According to r²SCAN, VCoAs (space group Pnma) has a density of 7.95 g/cm³, an energy above competing phases of -1 meV/atom and a cohesive energy of 4.53 eV/atom.

At the r2SCAN+U level, CoSc2ZrO6 (space group Pna21) shows a formation energy of -3.32 eV per atom.

At the r2SCAN+U level, CdFe2HfO6 (space group Pbcm) shows a calculated band gap of 1.75 eV.

At the r²SCAN level, the (110) face of CdTeO2F2 (space group Cmcm) shows a surface energy of 0.45 J/m².

According to r2SCAN+U, MnFe3F10 (space group P1) has a largest atomic moment of 4.14 μB, a magnetisation of 0.00 T and a lead of parallel spins over the best other order of -85.9 meV per magnetic atom.

According to r²SCAN, Zr21S8 (space group I4/m) has a formation energy of -0.95 eV per atom.

According to r²SCAN, Fe2UO6 (space group P-31m) has a shear modulus of 75 GPa and a Young's modulus of 200 GPa.

At the r²SCAN level, MgTaN2 (space group R-3m) shows a density of 9.34 g/cm³, an energy above competing phases of 95 meV/atom, a cohesive energy of 6.08 eV/atom and a states at Fermi level of 0.25 per eV per atom.

At the r²SCAN level, CrFeNi2 (space group P4/mmm) shows a magnetic moment of 0.03 μB per atom.

At the r²SCAN level, YZn2MoO6 (space group P-1) shows a calculated least direct gap of 1.33 eV.

At the r²SCAN level, rock-salt cobalt(II) oxide (space group Fm-3m) shows a largest atomic moment of 2.51 μB and a magnetisation of 0.00 T. Measurements on it find an ordered moment of 3.8 μB (rock salt, for Co).

According to r2SCAN+rVV10, alpha-antimony trioxide has a formation energy of -1.45 eV per atom. As measured, Sb2O3 (Fd-3m) has a formation enthalpy of -721 kJ/mol (β, cubic).